rev-vdW-DF2 run on ZrSeHBr (R3m) finished: formation energy = -1.28 eV atom⁻¹
DFT-LDA run on Al4Co4TaTi3 (Pmm2) (remark: doubtful: it includes the strain energy of another functional's geometry) finished: formation energy = -0.31 eV atom⁻¹